[LAK on r2SCAN geometries] amorphous indium zinc oxide with an atomic In:Zn ratio of 2:1, Zn atom (bonded to 4 O at 1.89 to 2.10 Å), defect-free, quenched sample 6 (remark: such values missed their lab check; a learned potential made the glass): electric quadrupole interaction constant C_Q(⁶⁷Zn) = -26.6 MHz
[LAK on r2SCAN geometries] non-crystalline In–Ga–Zn oxide with [In]:[Ga]:[Zn] = 1:3:2, Zn atom (bonded to 4 O; 2.27 Å from the defect) at interstitial H (charge +1; as a hydroxyl; nearest metals Zn at 2.3 Å, Ga at 2.3 Å, Zn at 2.8 Å, Ga at 2.9 Å and Ga at 3.0 Å) (remark: such values missed their lab check; a learned potential made the glass; includes a lasting rearrangement of the glass): electric quadrupole interaction constant C_Q(⁶⁷Zn) = 13.1 MHz
[LAK on r2SCAN geometries] amorphous gallium zinc oxide with an atomic Ga:Zn ratio of 1:5, Zn atom (bonded to 4 O at 1.92 to 2.06 Å), defect-free, quenched sample 3 (remark: such values missed their lab check; a learned potential made the glass): electric quadrupole interaction constant C_Q(⁶⁷Zn) = -21.9 MHz
[r2SCAN meta-GGA] non-crystalline In–Ga–Zn oxide with [In]:[Ga]:[Zn] = 10:1:1, Zn atom (bonded to 4 O; 3.94 Å from the defect) at interstitial H (charge -1; as a hydroxyl; nearest metals In at 2.4 Å, In at 2.7 Å, In at 2.8 Å, Ga at 2.9 Å and In at 3.4 Å) (remark: such values missed their lab check; a learned potential made the glass; the structure isn't a minimum in HSE06; it may ionize in a larger cell; metals trap two of the electrons, and in HSE06 such forms are almost never as stable as charge +1; includes a lasting rearrangement of the glass): electric quadrupole interaction constant C_Q(⁶⁷Zn) = 28.3 MHz, quadrupolar asymmetry = 0.23
[r2SCAN meta-GGA] non-crystalline In–Ga–Zn oxide with [In]:[Ga]:[Zn] = 1:1:4, Zn atom (bonded to 3 O and 1 H; to 4 O without the defect; 1.43 Å from the defect) at an O vacancy holding one H (charge -1; as H on metal; the missing O was bonded to 1 Ga and 2 Zn; nearest metals Zn at 1.4 Å, Ga at 1.8 Å, Zn at 2.0 Å, Zn at 3.4 Å and In at 3.6 Å) (remark: such values missed their lab check; a learned potential made the glass; it may ionize in a larger cell; metals trap two of the electrons, and in HSE06 such forms are almost never as stable as charge +1): electric quadrupole interaction constant C_Q(⁶⁷Zn) = 26.2 MHz, quadrupolar asymmetry = 0.66
[r2SCAN with semicore states] amorphous gallium zinc oxide with an atomic Ga:Zn ratio of 1:1, Zn atom (bonded to 4 O at 1.92 to 2.13 Å), defect-free, quenched sample 5 (remark: such values missed their lab check; a learned potential made the glass; the sign means little, as η is near 1): electric quadrupole interaction constant C_Q(⁶⁷Zn) = -13.9 MHz
[LAK on r2SCAN geometries] amorphous indium zinc oxide with an atomic In:Zn ratio of 1:1, Zn atom (bonded to 4 O at 2.00 to 2.08 Å), defect-free, quenched sample 6 (remark: such values missed their lab check; a learned potential made the glass): electric quadrupole interaction constant C_Q(⁶⁷Zn) = 25.6 MHz
[HSE06 on r2SCAN geometries] non-crystalline In–Ga–Zn oxide with [In]:[Ga]:[Zn] = 5:1:6, Zn atom (bonded to 4 O; 3.10 Å from the defect) at an O vacancy (charge +2; the missing O was bonded to 1 In, 1 Ga and 2 Zn; nearest metals Zn at 1.9 Å, Zn at 2.2 Å, Ga at 2.4 Å, In at 2.6 Å and Zn at 3.1 Å) (remark: such values missed their lab check; a learned potential made the glass): electric quadrupole interaction constant C_Q(⁶⁷Zn) = 15.7 MHz
[r2SCAN meta-GGA] amorphous indium zinc oxide with an atomic In:Zn ratio of 1:3, Zn atom (bonded to 4 O; 3.66 Å from the defect) at interstitial H (charge +1; as a hydroxyl; nearest metals Zn at 2.2 Å, Zn at 2.3 Å, Zn at 2.5 Å, Zn at 2.7 Å and Zn at 2.7 Å) (remark: such values missed their lab check; a learned potential made the glass): electric quadrupole interaction constant C_Q(⁶⁷Zn) = 23.0 MHz, quadrupolar asymmetry = 0.65
[HSE06 on r2SCAN geometries] amorphous indium zinc oxide with an atomic In:Zn ratio of 1:2, Zn atom (bonded to 4 O; 2.38 Å from the defect) at interstitial H (charge +1; as a hydroxyl; nearest metals Zn at 2.3 Å, Zn at 2.4 Å, Zn at 2.6 Å, Zn at 2.6 Å and Zn at 2.6 Å) (remark: such values missed their lab check; a learned potential made the glass; the sign means little, as η is near 1): electric quadrupole interaction constant C_Q(⁶⁷Zn) = -15.7 MHz
[r2SCAN meta-GGA] non-crystalline In–Ga–Zn oxide with [In]:[Ga]:[Zn] = 1:1:2, Zn atom (bonded to 5 O; 3.05 Å from the defect) at interstitial H (charge -1; as a hydroxyl; nearest metals Zn at 2.4 Å, In at 2.6 Å, In at 2.7 Å, Ga at 2.9 Å and Zn at 2.9 Å) (remark: such values missed their lab check; a learned potential made the glass; it may ionize in a larger cell; metals trap two of the electrons, and in HSE06 such forms are almost never as stable as charge +1; includes a lasting rearrangement of the glass): electric quadrupole interaction constant C_Q(⁶⁷Zn) = 14.9 MHz, quadrupolar asymmetry = 0.50
[LAK on r2SCAN geometries] amorphous indium zinc oxide with an atomic In:Zn ratio of 5:1, Zn atom (bonded to 4 O; 3.11 Å from the defect) at interstitial H (charge -1; as H on metal; nearest metals In at 1.9 Å, In at 2.0 Å, In at 2.9 Å, Zn at 3.1 Å and Zn at 3.4 Å) (remark: such values missed their lab check; a learned potential made the glass; usually not the lowest form at this charge; the sign means little, as η is near 1): electric quadrupole interaction constant C_Q(⁶⁷Zn) = -22.0 MHz
[r2SCAN meta-GGA] non-crystalline In–Ga–Zn oxide with [In]:[Ga]:[Zn] = 2:1:3, Zn atom (bonded to 4 O; 3.28 Å from the defect) at interstitial H (charge -1; as H on metal; nearest metals Zn at 1.6 Å, Zn at 1.7 Å, Ga at 2.5 Å, Zn at 2.5 Å and Ga at 3.0 Å) (remark: such values missed their lab check; a learned potential made the glass; usually not the lowest form at this charge): electric quadrupole interaction constant C_Q(⁶⁷Zn) = 22.3 MHz, quadrupolar asymmetry = 0.34
[r2SCAN meta-GGA] amorphous In-Ga-Zn oxide (In:Ga:Zn = 3:1:2), Zn atom (bonded to 4 O; 3.72 Å from the defect) at interstitial H (charge +1; as a hydroxyl; nearest metals Zn at 2.5 Å, In at 2.5 Å, In at 2.8 Å, In at 2.9 Å and Ga at 2.9 Å) (remark: such values missed their lab check; a learned potential made the glass): electric quadrupole interaction constant C_Q(⁶⁷Zn) = 28.9 MHz, quadrupolar asymmetry = 0.53
[LAK on r2SCAN geometries] non-crystalline In–Ga–Zn oxide with [In]:[Ga]:[Zn] = 1:4:1, Zn atom (bonded to 5 O; to 4 O without the defect; 3.10 Å from the defect) at interstitial H (charge +1; as a hydroxyl; nearest metals Ga at 2.4 Å, In at 2.7 Å, Ga at 3.0 Å, Zn at 3.1 Å and Ga at 3.4 Å) (remark: such values missed their lab check; a learned potential made the glass; the sign means little, as η is near 1): electric quadrupole interaction constant C_Q(⁶⁷Zn) = 29.7 MHz
[r2SCAN with semicore states] amorphous In-Zn oxide (In:Zn = 1:5), Zn atom (bonded to 4 O at 1.94 to 2.13 Å), defect-free, quenched sample 5 (remark: such values missed their lab check; a learned potential made the glass): electric quadrupole interaction constant C_Q(⁶⁷Zn) = 27.2 MHz
[LAK on r2SCAN geometries] amorphous gallium zinc oxide with an atomic Ga:Zn ratio of 1:2, Zn atom (bonded to 4 O at 1.92 to 2.12 Å), defect-free, quenched sample 6 (remark: such values missed their lab check; a learned potential made the glass): electric quadrupole interaction constant C_Q(⁶⁷Zn) = 27.8 MHz
[r2SCAN meta-GGA] amorphous In-Ga-Zn oxide (In:Ga:Zn = 4:2:3), Zn atom (bonded to 5 O; 3.72 Å from the defect) at an O vacancy (charge 0; the missing O was bonded to 2 In and 1 Zn; nearest metals In at 1.8 Å, Zn at 2.0 Å, In at 2.1 Å, In at 3.5 Å and Ga at 3.5 Å) (remark: such values missed their lab check; a learned potential made the glass): electric quadrupole interaction constant C_Q(⁶⁷Zn) = 21.2 MHz, quadrupolar asymmetry = 0.23
[r2SCAN meta-GGA] amorphous gallium zinc oxide with an atomic Ga:Zn ratio of 2:1, Zn atom (bonded to 4 O; 3.90 Å from the defect) at an O vacancy (charge 0; the missing O was bonded to 2 Ga and 1 Zn; nearest metals Ga at 1.5 Å, Ga at 1.7 Å, Zn at 2.6 Å, Zn at 3.2 Å and Ga at 3.6 Å) (remark: such values missed their lab check; a learned potential made the glass): electric quadrupole interaction constant C_Q(⁶⁷Zn) = -13.1 MHz, quadrupolar asymmetry = 0.42
[HSE06 on r2SCAN geometries] non-crystalline In–Ga–Zn oxide with [In]:[Ga]:[Zn] = 1:3:6, Zn atom (bonded to 4 O; 3.07 Å from the defect) at an O vacancy holding one H (charge -1; as H on metal; the missing O was bonded to 1 In, 1 Ga and 2 Zn; nearest metals Zn at 1.6 Å, Zn at 1.8 Å, Ga at 2.2 Å, In at 2.3 Å and Zn at 2.6 Å) (remark: such values missed their lab check; a learned potential made the glass; it may ionize in a larger cell; metals trap two of the electrons, and in HSE06 such forms are almost never as stable as charge +1): electric quadrupole interaction constant C_Q(⁶⁷Zn) = 14.2 MHz
[LAK on r2SCAN geometries] non-crystalline In–Ga–Zn oxide with [In]:[Ga]:[Zn] = 1:2:1, Zn atom (bonded to 4 O; 3.16 Å from the defect) at an O vacancy holding two H (charge +2; as one H on metal and a hydroxyl; the missing O was bonded to 2 Ga and 1 Zn; nearest metals Ga at 1.7 Å, Zn at 2.1 Å, Ga at 2.9 Å, Ga at 3.1 Å and Zn at 3.3 Å) (remark: such values missed their lab check; a learned potential made the glass; includes a lasting rearrangement of the glass): electric quadrupole interaction constant C_Q(⁶⁷Zn) = -28.6 MHz
[LAK on r2SCAN geometries] amorphous In-Ga-Zn oxide (In:Ga:Zn = 5:1:3), Zn atom (bonded to 4 O; 2.56 Å from the defect) at interstitial H (charge -1; as a hydroxyl; nearest metals Zn at 2.6 Å, Zn at 2.6 Å, In at 2.6 Å, In at 2.6 Å and Ga at 2.7 Å) (remark: such values missed their lab check; a learned potential made the glass; metals trap two of the electrons, and in HSE06 such forms are almost never as stable as charge +1; includes a lasting rearrangement of the glass): electric quadrupole interaction constant C_Q(⁶⁷Zn) = -19.6 MHz